Computed values

In substituting for Ge in GeSi11 [R3] (1 in 4) was studied in HSE06 (remark: doubtful), where its substitution energy equals 1.55 eV.
A neutral Zn vacancy in Ti5Zn2Ga5 [C2/m] (36-atom cell) was studied in r2SCAN+SOC, where its N(E) within ~0.4 eV of EF equals 0.603 states/eV per atom.
A neutral O vacancy (4-fold site) in Cs2U2O7 [C2/m] (33-atom cell) was studied in PBEsol (remark: doubtful), where its net μ_spin per cell equals 2 μB.
a BaFeO6I(11-20) slab [P312] (slab thickness = 5.2 Å) was studied in r2SCAN (remark: not the ground state), where its ⟨dNN⟩ equals 1.872 Å, its height difference between the highest and lowest nuclei in the film equals 4.332 Å and its closest atom–atom distance equals 1.656 Å.
Within rVV10, Ga substituting for Sn (Ga_Sn) (site 2 of 3) in VSn3S6Se2 [P2/m] (substituted fraction x = 1/6) is found to have a substitution energy of 0.18 eV.
Within PBEsol, Cs4CuAg3O4 [Fmm2] is found to have a formation energy per atom of -0.84 eV per atom.
Within PBEsol, LiSc2NbN4 [Fmm2] is found to have a CBM effective mass of 0.53 m_e.
The (11-20) surface of MgCdSTe [R3m] (8.6 Å film) was studied in r2SCAN, where its electron affinity equals 3.60 eV.
Within PBEsol, the (110) surface of YIrGe [Pnma] (3.6 Å film) is found to have a N(E) within ~0.2 eV of EF of 0.505 states/eV per atom.
A neutral C interstitial (C_i) in TiSi2C3 [Cm] (48-atom host supercell, chemical potentials taken from the elemental phases) was studied in PBEsol, where its formation energy equals 1.45 eV.
Within optB88-vdW, a (10-10) slab of MgIr2Sn2 (film thickness ~12 Å, plane indexed on the ordered lattice) is found to have a work function of 4.82 eV.
Within PBEsol, a BaPtBi3(010) slab [Pmn21] (slab thickness = 6.5 Å) is found to have a γ_surf of 0.36 J m⁻².
Within r2SCAN, a Sc4PdNi3(10-10) slab [R-3m] (slab thickness = 5.2 Å) is found to have a ⟨dNN⟩ of 2.526 Å, a height difference between the highest and lowest nuclei in the film of 3.940 Å and a closest atom–atom distance of 2.450 Å.
Sc substituting for Ir in NbIr [P4/mmm] (1 in 16) was studied in r2SCAN, where its substitution energy equals 1.25 eV.
a m-ZrO2(110) slab (slab thickness = 3.6 Å) was studied in PBEsol, where its electron affinity equals 2.71 eV. As measured, ZrO2 (phase not stated) has an electron affinity of 2.5 eV.
Nb4InC2P [P-6m2] was studied in r2SCAN+D3(BJ), where its N(E) within ~0.4 eV of EF equals 0.389 states/eV per atom.
Within r2SCAN, Mg substituting for Ni (Mg_Ni) in Ni3Si [Pm-3m] (substituted fraction x = 1/24) is found to have an a of 3.485 Å, a mean dopant-site bond length (CN = 12) of 2.516 Å and a change in average atomic volume of 1.761 %.
A neutral missing Si atom (v_Si) in Zr2WSi2 [P4/mbm] (30-atom host supercell, chemical potentials taken from the elemental phases) was studied in r2SCAN+SOC (remark: doubtful: it includes the strain energy of another functional's geometry), where its formation energy equals 3.64 eV.
Sb substituting for Hg (Sb_Hg) in MgCd2HgSe4 [I-42m] (substituted fraction x = 1/5) was studied in AM05, where its calculated maximum gap around the Fermi energy equals 0.779 eV and its calculated gap between the highest occupied and lowest unoccupied levels equals 0.000 eV.
Within r2SCAN+D3(BJ), a 2D slab of PdSnS4 [P2/m] (2L) is found to have a calculated band gap of 0.99 eV.
Within DSH, AuCoO2 [P63/mmc] is found to have a calculated band gap of 1.91 eV.
Within PBEsol, Hf5CN4 [I4/mmm] is found to have a stiffness matrix element C33 of 597.7 GPa, a stiffness matrix element C44 of 143.1 GPa, a Voigt-Reuss-Hill Poisson ratio ν_VRH of 0.234, a longitudinal wave speed cL in a polycrystal of 6.119 km/s, a shear sound speed (polycrystalline) of 3.604 km/s and a Debye temperature from elastic constants of 525.7 K.
a NaBH3(010) slab [P-1] (slab thickness = 12.7 Å) was studied in HISS, where its ionization energy equals 5.88 eV.
a NaRhS2(11-20) slab [P-3m1] (slab thickness = 5.4 Å) was studied in r2SCAN, where its work function equals 4.66 eV.